First-principles data

When Hf2CuPd [P4mm] (1 + 1 superlattice) is calculated with MN12-SX, the calculated E_gap is 0.0 eV.